DFT results

We ran rev-vdW-DF2//r2SCAN+rVV10 on the reaction O(surface) + H2S(g) → S(surface) + H2O(g) on initially clean amorphous HfO₂ with 10.0 O atoms per nm² replaced by S (lateral cell area of 1.20 nm²) (remark: not checked against measurements; a rebuilt layer, which a real surface needn't reach; one patch of a glass that a learned potential made; the slab may be too thin) and found that its mean reaction energy between zero coverage and this coverage is 0.51 eV and its coverage-averaged reaction energy, 7.5 nm⁻² → this coverage is 0.86 eV.
We ran r2SCAN+rVV10 on the reaction H2O(g) → O(surface) + H2(g) on initially bare Cu(110), after adsorbing 1.4 O per nm² (0.72 nm² cell) (remark: this method missed its lab check) and found that its mean reaction energy between zero coverage and this coverage is 0.64 eV.